Computed values

| crystal | space group | case | theory | remark | result | expt. |
|---|---|---|---|---|---|---|
| hexagonal dipalladium silicide | - | - | GGA-PBEsol | - | elastic constant C44 109.6 GPa | - |
| La4Pt3Cu | Pmm2 | Al replacing Pt (Al_{Pt}) (site 3 of 3), 1 in 12 | PET-MAD-S 1.6 (machine-learned potential) | - | substitution energy 1.94 eV | - |
| Y3Ru2Au | P4/mmm | (110) surface plane, 9.6 Å film | HISS | - | work function 3.47 eV | - |
| MgBeZn2Te4 | P3m1 | (11-20) surface plane, 8.5 Å film | GGA-PBEsol | - | electron affinity 3.10 eV | - |
| Sc2AlInSe6 | Cm | - | r2SCAN+D3(BJ) | - | mean distance from In to its 3 nearest neighbours 2.584 Å; mean distance from Al to its 3 nearest neighbours 2.436 Å | - |
| Pt6AuCu5 | Immm | neutral missing Cu atom (V_{Cu}) (site 2 of 3), 36-atom cell | r2SCAN+SOC | - | density of states within about 0.4 eV of the Fermi level 0.965 states/eV per atom | - |
| Pt4Cu2Al9 | P-1 | neutral Cu antisite on the Pt site (Cu_{Pt}) (next to 8 Al, 1 Cu and 2 Pt), 30-atom cell, from the pure elements | r2SCAN+SOC | doubtful: it includes the strain energy of another functional's geometry | defect formation energy 2.15 eV | - |
| HfZr2Ga2 | P4/mbm | - | r²SCAN | - | shear modulus (Hill average) 78.11 GPa; Young's modulus (Hill average) 193.2 GPa; elastic constant C11 225.3 GPa; elastic constant C12 68.19 GPa; elastic constant C13 87.83 GPa; elastic constant C33 168.7 GPa | - |
| trirutile zinc tantalate | - | Ge replacing Zn (Ge_{Zn}), 1 in 4 | vdW-DF-C09 | doubtful: it includes the strain energy of another functional's geometry | substitution energy 1.65 eV | - |
| RhPt8Al2 | C2/m | - | PET-OMat-S (machine-learned potential) | - | energy of formation -0.46 eV/atom | - |
| TiTa2VC3 | R3m | neutral V-on-Ta antisite (site 2 of 2), 28-atom cell | r2SCAN+D3(BJ)-ATM+SOC | - | density of states within about 0.4 eV of the Fermi level 0.535 states/eV per atom | - |
| 4H-cadmium dibromide | - | ultrathin sheet, 1 layer | LDA | - | hole mass (harmonic mean over directions) 0.760 m_e | - |
| wurtzite gallium monophosphide | P6_3mc | Ca replacing Ga (Ca_{Ga}), 1 in 18 | r²SCAN | - | lattice constant a 3.875 Å; lattice constant c 6.398 Å; mean distance from the doped site to its 4 nearest neighbours 2.686 Å; change in volume per atom 2.698 % | - |
| Ti5Rh4Pd | P4/mmm | - | r²SCAN | - | energy of formation -0.74 eV/atom | - |
| chalcopyrite zinc silicon diphosphide | - | - | PBE0 | - | theoretical widest gap near the Fermi level 2.665 eV; theoretical gap between filled and empty levels 2.665 eV | band gap 2.15 eV (chalcopyrite, single crystal, 77 K, pseudodirect, lowest of three valence bands, polarized optical absorption) |
| CaSnN2 | I-42d | P replacing N (P_{N}), 1 in 16 | r²SCAN | - | substitution energy 0.41 eV | - |